Computed values

* ordered Hf0.5Zr0.5Fe2 [F-43m]: GAM magnetic moment 1.21 μ_B/atom
* DyCuPb [F-43m]: r2SCAN magnetic moment 1.63 μ_B/atom
* Ca2MnO3 [Immm], +3.6% uniaxial strain along [010]: optB88-vdW+U magnetic moment 0.00 μ_B/atom
* ZrMnZn3Hg [R3m], +1.6% uniaxial strain along [0001]: PBEsol magnetic moment 0.22 μ_B/atom
* FePd2Pt5 [I4/mmm], at 1.5 GPa: BEEF-vdW magnetic moment 0.68 μ_B/atom
* Ca2RuTaO6 [C2/m]: MS-PBEl magnetic moment 0.10 μ_B/atom
* Mn6GaSn [P4/mmm]: r2SCAN (remark: not the ground state) magnetic moment 2.74 μ_B/atom
* GdMnTiSn2 [I-4m2]: PBEsol+SOC (remark: not the ground state; doubtful) magnetic moment 1.68 μ_B/atom
* UIr3B2 [P6/mmm], +1.5% uniaxial strain along [0001]: HSE06 magnetic moment 0.34 μ_B/atom
* MoNi4 [R-3m], on the lattice of MoPd4: r2SCAN magnetic moment 0.61 μ_B/atom
* Lu2IrCo [P4/mmm], at 10 GPa: LAK magnetic moment 0.13 μ_B/atom
* Cu2CrSe4 [Ama2]: HSE12 magnetic moment 0.05 μ_B/atom
* Fe3CoPtNi7 [Pmmm], +0.5% biaxial strain in the (001) plane: PBEsol magnetic moment 1.26 μ_B/atom
* VS [P63mc], spins up-down-up-down: r2SCAN magnetic moment 0.00 μ_B/atom
* Mn4OsGa [C2/m]: PBEsol (remark: doubtful) magnetic moment 0.33 μ_B/atom
* NiGeO3 [R32]: HSE06 magnetic moment 0.40 μ_B/atom
* TaNb5W4Co2 [I4mm], on the lattice of TaNb5W4Mo2: PBEsol magnetic moment 0.22 μ_B/atom
* MnPt7 [Cmmm], +0.75% biaxial strain in the (001) plane: PBEsol magnetic moment 0.54 μ_B/atom
* RhNi3Cu4 [I4/mmm], at 5 GPa: PBEsol magnetic moment 0.16 μ_B/atom
* Co3Pt2 [P-3m1], +1.5% biaxial strain in the (0001) plane, other dimensions held: WC magnetic moment 1.10 μ_B/atom
* Mn2FeCoNi2 [P3m1]: LDA+SOC magnetic moment 1.94 μ_B/atom
* CoPtCu5 [R3m], -2.4% biaxial strain in the (0001) plane: r2SCAN magnetic moment 0.26 μ_B/atom
* Y2TiLi6 [P6/mmm]: PBEsol+SOC (remark: doubtful) magnetic moment 0.00 μ_B/atom
* MnFe2Pt2Ni5 [P4mm], -3.6% uniaxial strain along [001]: AM05 magnetic moment 1.20 μ_B/atom
* Ti2VS2Se4 [P3m1]: mBEEF magnetic moment 0.12 μ_B/atom
* Cr2FeGaN [P4/mmm], +1.2% biaxial strain in the (001) plane: HSE06 magnetic moment 1.61 μ_B/atom
* FeNi2Ga [P4/mmm]: PBEsol magnetic moment 0.76 μ_B/atom; vs expt.: FeNi2Ga (orthorhombic martensite): saturation moment per atom 0.792 μB (5 K)
* BeMn3Te4 [P-4m2], +2.25% uniaxial strain along [110], other dimensions held: HSE06 magnetic moment 0.00 μ_B/atom
* V2Pt3S4Se6 [P3m1]: MS0 magnetic moment 0.16 μ_B/atom
* Ag3CoCu6Al2 [Cm]: HSE03 magnetic moment 0.17 μ_B/atom
* Mg2Ru3O8 [C2/m]: LDA magnetic moment 0.07 μ_B/atom
* CaYFe2O5 [P4/mmm], on the lattice of BaYFe2O5: OFR2 magnetic moment 0.92 μ_B/atom